First-principles data

Within DFT-HSE06, a beryllium-on-gallium substitution neighboring a gallium vacancy in wurtzite gallium nitride (space group P63mc) (charge -2, spin 1, about C1 symmetry, nucleus: Be with 4 N at 1.76 to 1.82 Å, part of the defect, 1.76 Å from the atom with the most spin) is found to have a smallest in absolute value of the three ⁹Be principal hyperfine couplings of 1.08 MHz, a principal hyperfine value of Be-9, middle in magnitude of 2.64 MHz and a largest-magnitude principal ⁹Be hyperfine value of 3.05 MHz.
Within DFT-HSE06, a beryllium-on-silicon substitution neighboring a magnesium-on-silicon substitution in 4H-silicon carbide (4H polytype, charge 0, spin 1, on the hexagonal site of Si and the hexagonal site of Si, about C1 symmetry, nucleus: Be with 3 C at 1.79 to 1.82 Å, part of the defect, 3.6 Å from the atom with the most spin) (remark: may be spin-contaminated) is found to have a smallest in absolute value of the three ⁹Be principal hyperfine couplings of 0.57 MHz, a principal hyperfine value of Be-9, middle in magnitude of -0.65 MHz and a largest-magnitude principal ⁹Be hyperfine value of -1.52 MHz.
Be on In's site in bixbyite In2O3 (space group Ia-3) (charge +1, spin 1, on the In site with 6 O at a mean 2.19 Å, about C1 symmetry, nucleus: Be with 3 O at 1.59 to 1.66 Å, part of the defect, 2.95 Å from the atom with the most spin) was studied in DFT-HSE06 (remark: a lower, rearranged state exists), where its smallest in absolute value of the three ⁹Be principal hyperfine couplings equals 0.24 MHz, its principal hyperfine value of Be-9, middle in magnitude equals 0.31 MHz and its largest-magnitude principal ⁹Be hyperfine value equals 0.85 MHz.